Calculated properties

SG4 predicts that a (11-20)-oriented surface of La₂IrAg in R-3m, rhombohedral (8.4 Å film) has a density of states within about 0.2 eV of the Fermi level of 0.537 states/eV per atom.